With r2SCAN, we obtain for BaSrZr2O6 (Cmcm) (remark: doubtful) a hole conductivity effective mass (directional harmonic mean) of 2.077 m₀.
With LDA, we obtain for cubic perovskite calcium hafnate (external pressure of 12 GPa) (remark: doubtful) a hole conductivity effective mass (directional harmonic mean) of 1.158 m₀.
With GFN1-xTB (tight binding), we obtain for Ge3Si11 (R3m) a hole conductivity effective mass (directional harmonic mean) of 0.235 m₀, a Voigt–Reuss–Hill shear modulus of 43.85 GPa, a Hill-averaged Young's modulus of 111.5 GPa, an elastic constant C11 of 146.5 GPa and an elastic constant C12 of 52.67 GPa.
With RPBE, we obtain for SnSiC2 (P3m1) ((0001) plane strained biaxially by +2.4%, remaining dimensions unchanged) a hole conductivity effective mass (directional harmonic mean) of 0.416 m₀.
Calculations on Sn3S4Se2 (P3m1) with PBE+D3(BJ) yield a hole conductivity effective mass (directional harmonic mean) of 0.684 m₀.
Calculations on sillimanite (Al2SiO5) (Pnma) with LDA yield a hole conductivity effective mass (directional harmonic mean) of 2.422 m₀.
Calculations on GeSi2N4 (Cc) (under biaxial strain of -2.25% in the (001) plane) with GFN1-xTB (tight binding) (remark: doubtful) yield a hole conductivity effective mass (directional harmonic mean) of 2.575 m₀.
With optB88-vdW, we obtain for HfZrBr8 (P2) (remark: doubtful) a hole conductivity effective mass (directional harmonic mean) of 1.283 m₀.
With revTPSS, we obtain for Y2In3AlN6 (Cm) a hole conductivity effective mass (directional harmonic mean) of 0.697 m₀.
With PBE, we obtain for Cd3STe2 (Cm) (remark: doubtful: the gap is so narrow that the bands may be inverted) a hole conductivity effective mass (directional harmonic mean) of 0.131 m₀.
With GLLB-SC, we obtain for ZrBr4 (zirconium tetrabromide) (P2/c) (lattice fixed to that of ZrCl4) a hole conductivity effective mass (directional harmonic mean) of 0.774 m₀.
Calculations on Y2Al5N7 (R-3m) (lattice fixed to that of Y2Sc5N7) with PBEsol yield a hole conductivity effective mass (directional harmonic mean) of 0.359 m₀.
Calculations on ferroelectric lithium tantalate ((11-20) plane strained biaxially by +2.4%, remaining dimensions unchanged) with PBEsol yield a hole conductivity effective mass (directional harmonic mean) of 2.030 m₀, an energy difference ΔE with respect to the unstrained lattice of 11.13 meV per atom and an avg. in-plane stress (+ = tension) of 7.106 GPa.
With PBEsol, we obtain for Sc3AlIn2N6 (P31m) (lattice fixed to that of Ga3AlIn2N6) (remark: doubtful) a hole conductivity effective mass (directional harmonic mean) of 1.613 m₀.
With LDA, we obtain for SnGe3Se4 (Pm) (under biaxial strain of +1.5% in the (001) plane) a hole conductivity effective mass (directional harmonic mean) of 0.532 m₀, an energy difference ΔE with respect to the unstrained lattice of 3.270 meV per atom and an avg. in-plane stress (+ = tension) of 1.480 GPa.
Calculations on TaVO5 (Pmm2) (sheared by +3% between the [010] and [001] axes) with r2SCAN yield a hole conductivity effective mass (directional harmonic mean) of 2.454 m₀, an energy difference ΔE with respect to the unstrained lattice of 2.224 meV per atom and a shear stress of 1.825 GPa.